{"compound": "VNbSe4", "space_group": "P2/m", "system": "sheet, 2 layers", "method": "vdW-DF-cx", "net magnetic moment μ [μ_B/atom]": 0.2}